Calculated properties

We ran r²SCAN+rVV10 on HgPdCl4 in P-421m and found that its total magnetic moment per atom is 0.00 μ_B/atom.